Simulation summary

We ran r²SCAN on an O interstitial near the Al<sub>2</sub>O<sub>3</sub>/GaN(0001) interface (3.1 Å into the amorphous Al2O3 from interface 1, the Ga face, (0001), of GaN against Al2O3, bonded to 2 Al + 1 O at charge 0, bonded to 3 Al at charge -2) (remark: one site in one model; shallow levels aren't counted) and found that its stable charge with the Fermi level at the VBM of GaN is 0.00 e and its stable charge with the Fermi level at the CBM of GaN is -2 e.
We ran RPBE on rescaled r²SCAN geometries on H bound to the Ir vacancy in IrSi (iridium monosilicide) (Pnma) (H next to 1 Ir and 1 Si) (remark: not checked against measurements) and found that its binding energy of interstitial H to the vacancy (positive if they attract, without zero-point energy) is 0.66 eV and its binding energy of interstitial H to the vacancy (positive if they attract, with zero-point energy from r2SCAN) is 0.59 eV.
When the gas-phase dissociative ionization e⁻ + Ru(CO)2(PMe3) → Ru(CO)2 + PMe3⁺ + 2 e⁻ is calculated with PBE0-D3(BJ)//ωB97X-D3(BJ) (remark: not checked against measurements), the thermochemical threshold energy at 0 K is 9.55 eV.
We ran harmonic transition-state theory on optB88-vdW//rev-vdW-DF2 on the reaction star-C4* → CCC* + C* on Si-terminated CoSi2(111) (star-C4: three bare carbon atoms around a fourth) (remark: the same calculation in rev-vdW-DF2 missed its lab check on barriers; the surface itself rearranges) and found that its log10 of the forward rate constant in s⁻¹ (200 °C) is 1.0, its log10 of the forward rate constant in s⁻¹ (300 °C) is 3.2 and its log10 of the forward rate constant in s⁻¹ (400 °C) is 4.7.
When an O atom (bonded to 2 In, 1 Ga and 1 Zn at 1.85 to 2.47 Å) in reduced-density amorphous InGaZnO<sub>4</sub> (ρ = 5.53 g cm⁻³) (defect-free, quenched sample 3) is calculated with r²SCAN (remark: such values missed their lab check; a learned potential made the glass), the quadrupole coupling C_Q of ¹⁷O is 5.05 MHz and the field-gradient asymmetry η is 0.41.
When the etch step (*Si)Si(OH)3 + HF(g) → *SiH + SiF(OH)3(g) (HF breaking the last Si-Si back bond; once the site has reacted with 2 H2O) on Si(100)-(2×1):H with one H on each dimer atom (1.18 nm² cell) is calculated with transition-state theory on RPBE//r²SCAN+rVV10 (remark: r2SCAN+rVV10 missed its lab check on barriers), the log10 of the rate of crossing the barrier in s⁻¹ (from the gas at 1 Torr, per free site, 25 °C) is -19.2, the log10 of the rate of crossing the barrier in s⁻¹ (from the gas at 1 Torr, per free site, 250 °C) is -9.8, the log10 of the rate of crossing the barrier in s⁻¹ (from the gas at 1 Torr, per free site, 600 °C) is -4.7 and the log10 of the rate constant of crossing the barrier in s⁻¹ (from the adsorbed state, 25 °C) is -12.2.
We ran RPBE//r²SCAN+rVV10 on benzenethiol adsorbed on clean (111) facet of Cu (0.88 nm² cell) (remark: not checked against measurements) and found that its molecular adsorption energy (negative if bound) is 0.48 eV.
We ran rev-vdW-DF2 on Ir(C<sub>2</sub>H<sub>4</sub>)(acac)(a) → Ir(C<sub>2</sub>H<sub>4</sub>)(a) + acac(a) on iridium(211) (acac: acetylacetonate) and found that its Ir-O distance in the transition state (breaking bond) is 2.83 Å, its magnitude of the transition state's imaginary frequency (rigid slab) is 46 cm-1, its net Bader charge on the adsorbate in the transition state is -0.32 e and its zero-point correction to the forward barrier is 0.02 eV.